Simulation summary

| Compound | Symmetry | Functional | ρ_calc [g/cm3] | Formation energy with respect to competing phases [meV per atom] | E_coh [eV/atom] | Density of states at the Fermi energy [per eV per atom] |
|---|---|---|---|---|---|---|
| RuAu3P3 | No. 162 | r2SCAN+rVV10 | 11.56 | 264 | 4.20 | 0.36 |